Calculations on a Si atom (bonded to 2 H and 2 I, and to N of the surface) of intact adsorbed SiH2I2 on bare AlN(10-10) (coverage 1.08 per nm²) with r2SCAN ΔSCF on r2SCAN+rVV10 geometries (remark: its lab check passed, but had no case like this; at best metastable, as a reacted form is lower) yield a Si 2p3/2 BE (vs. E_vac of the adsorbate-free surface, one-point calibration to experiment) of 106.83 eV.
Calculations on the reaction Ir(acac)(CO)2* → Ir(CH3C(O)CC(CH3)O)(CO)2* + H* on Ir(111) precovered with 23.0 B per nm² (1.61 nm² cell, acac: acetylacetonate) with rev-vdW-DF2 (remark: this method missed its lab check on clean surfaces' barriers; the layer has a lower arrangement that the search missed; the search may have missed a lower arrangement of the layer) yield a forward barrier Ea,fwd, referenced to the adsorbed reactant of 2.37 eV, an ETS relative to the gas-phase reactant of -0.27 eV and an ETS(covered) − ETS(clean), both relative to the gas phase of 1.70 eV.
Calculations on an O atom (bonded to 3 Ga; 2.37 Å from the defect) at interstitial H (charge -1; as a hydroxyl; nearest metals Zn at 2.2 Å, Zn at 2.5 Å, Ga at 2.5 Å, Ga at 2.7 Å and Ga at 2.7 Å) in amorphous gallium-zinc oxide (2:1 Ga:Zn) with HSE06 on r2SCAN geometries (remark: such values missed their lab check; a learned potential made the glass; the structure isn't a minimum in HSE06; metals trap two of the electrons; includes a lasting rearrangement of the glass) yield a ¹⁷O NMR quadrupolar coupling parameter C_Q of 5.24 MHz.
Calculations on the band of the rock of CH3 bonded to C (the 2nd highest in wavenumber of 5 such; 2 modes per cell) at the reacting site after the step O-HfCl3* + tBuOH → O-HfCl2(OtBu)* + HCl (earlier: HfCl4 binds at O-H and loses Cl as HCl) on α-cristobalite SiO2(101) with 4.9 single silanols per nm² (1.6 nm² cell) with rev-vdW-DF2 (remark: not checked against measurements; the product may have lower forms) yield an infrared band strength per cell for out-of-plane polarisation of 18 km/mol.
Calculations on the reaction Zn(C2H5)2* + WOF4* → Zn(C2H5)2F* + WOF3* on W(110) with harmonic transition-state theory on r2SCAN+rVV10//rev-vdW-DF2 (remark: the same calculation in rev-vdW-DF2 missed its lab check on barriers; an adsorbate has partly split; only an estimate, as no saddle converged; further bonds break past the saddle) yield a log10 of the backward rate constant in site⁻¹ s⁻¹ at 300 °C and unit coverages of -13.0.
With r2SCAN-D4/SMD//B3LYP-D4, we obtain for the aqueous cleavage of the Si-C bond of SiF3-CF3 (a cluster model of a low-k film, as made or after a plasma) by HF2⁻ (3 further explicit waters, etchant at 1 mol/L, a second alternative to the lowest path found, associative path) (remark: this method missed its lab check; rough, as a constrained structure stands in for a saddle) a largest free energy barrier at 25 °C measured from the reactants or any preceding minimum of 103.8 kJ mol⁻¹.
With ωB97M-V//ωB97X-D3(BJ), we obtain for the gas-phase dissociation Ti(NHMe)(NMe2)3 → Ti(NHMe)(NMe2)2 + NMe2 (remark: not checked against measurements) a 0 K bond dissociation energy of 3.22 eV.
With RPBE//rev-vdW-DF2, we obtain for the surface reaction CH₃CH₂OH_ads → CH₃CH₂O_ads + H_ads on Mo(110) with 5.3 × 10¹⁴ cm⁻² of preadsorbed I (1.12 nm² surface supercell) (remark: the layer rearranges into a higher form than its reference, and a lower one may exist; the reactant is unbound in this method, so this means little) a forward barrier Ea,fwd, referenced to the adsorbed reactant of 0.59 eV.
Calculations on one He atom on free-standing monolayer 1H-MoS2 with a vacancy of one Mo and three of its S neighbours (cut from the upper face) with transition-state theory on r2SCAN+rVV10 (remark: not checked against measurements; the defect has reconstructed, with an atom moved to another site; rough, by a factor of ten or more; no tunnelling) yield a log10(rate/s⁻¹) for single-pore barrier crossing from the gas (p = 1 bar, T = 25 °C) of -28.5, a base-10 logarithm of the per-pore translocation prefactor in s⁻¹ from the gas phase at 1 bar and 25 °C of 6.0, a log10(rate/s⁻¹) for single-pore barrier crossing from the gas (p = 1 bar, T = 400 °C) of -8.9 and a base-10 logarithm of the per-pore translocation prefactor in s⁻¹ from the gas phase at 1 bar and 400 °C of 6.4.
Calculations on an In atom (with a share of the trapped electrons; neighbours O at 2.16, 2.24, 2.26, 2.48 and 2.49 Å; nearest metal Ga at 2.72 Å; 2.92 Å from the defect) at interstitial H (charge -1; as a hydroxyl; nearest metals Ga at 2.3 Å, Ga at 2.4 Å, In at 2.5 Å, Ga at 2.6 Å and In at 2.9 Å) in amorphous multicomponent oxide with In, Ga and Zn cations in a mole ratio of 1:2:1 with LAK on r2SCAN geometries (remark: such values missed their lab check, which had only other elements; a learned potential made the glass; metals trap two of the electrons, and in HSE06 such forms are almost never as stable as charge +1; includes a lasting rearrangement of the glass) yield a ¹¹⁵In NMR quadrupolar coupling parameter C_Q of -275 MHz and a η (EFG) of 0.22.
With r²SCAN, we obtain for an O atom (bonded to 2 Ga and 1 Zn; 3.96 Å from the defect) at interstitial H (charge -1; as a hydroxyl; nearest metals Ga at 2.4 Å, Ga at 2.5 Å, Zn at 2.8 Å, Ga at 2.8 Å and Zn at 3.3 Å) in amorphous gallium-zinc oxide (1:2 Ga:Zn) (remark: such values missed their lab check; a learned potential made the glass; it may ionize in a larger cell; metals trap two of the electrons, and in HSE06 such forms are almost never as stable as charge +1; includes a lasting rearrangement of the glass) a ¹⁷O NMR quadrupolar coupling parameter C_Q of 5.22 MHz and a η (EFG) of 0.54.
Calculations on atomic Cl adsorbed on Co/Si-terminated CoSi(100) precovered with 0.6 iPr-dad per nm² (1.56 nm² cell, iPr-dad: 1,4-diisopropyl-1,4-diazabutadiene) with r2SCAN+rVV10//rev-vdW-DF2 (remark: the same calculation in rev-vdW-DF2 missed its lab check on clean surfaces; the energy of spin polarization is rev-vdW-DF2's; the slab's lower magnetic state isn't used) yield a surface binding energy of the adsorbate, Eb (negative if bound) of -3.69 eV.
With r2SCAN-D4/SMD//B3LYP-D4 with 12 explicit outer waters, we obtain for the aqueous equilibrium [Ru(OH)4(H2O)2] + C2H5NO2 ⇌ [Ru(C2H4NO2)(OH)3(H2O)] + 2 H2O (ligand, in any protonation state: glycinate) (remark: not checked against measurements, and ωB97M-V/SMD's mean absolute error on binding constants is 2.5 log units) a decadic logarithm of Keq at 25 °C of 3.2.
With PBEsol on r2SCAN geometries, we obtain for interstitially incorporated Sn in amorphous Ti₃₈B₂₅N₃₇ (largest-void insertion with ionic relaxation, mean of the per-site values) (remark: the same calculation in r2SCAN missed its lab check; a learned potential made the glass; other atoms move most in some hops; a lower path may be missing; single hops understate the barrier to diffusion) a lowest hopping barrier (single jump) of 2.12 eV and a transition-state solution energy for the easiest hop, relative to bulk tin of 3.45 eV.
With r²SCAN, we obtain for an extra O atom in amorphous Ta50Si20N30 (in one cell, at the most stable site, with nearby atoms Ta 2.14, Ta 2.17, Ta 2.18, Ta 2.19 Å away) (remark: a most stable site has a host atom moved to another place, and a lower one may have been missed; a learned potential made the glass) a net Bader charge of the oxygen atom of -1.35 e, an approximate partial volume of O of 0.4 Å³ and a max. host atom displacement (N moves most) of 3.99 Å.
Calculations on an O atom (bonded to 3 In and 1 Ga; 3.19 Å from the defect) at interstitial H (charge +1; as a hydroxyl; nearest metals In at 2.5 Å, In at 2.6 Å, In at 2.7 Å, In at 2.7 Å and Ga at 3.2 Å) in amorphous In-Ga oxide (In:Ga = 2:1) with r²SCAN (remark: not checked against measurements; a learned potential made the glass; without the cell's charged background, about 0.2 eV higher per unit of positive charge; with the core hole its sign may differ) yield an O 1s XPS binding energy shift (initial-state approximation) referenced to the mean of all O sites in the defect-free film of -0.06 eV and a defect-induced initial-state shift in the O 1s binding energy of the same atom of -0.09 eV.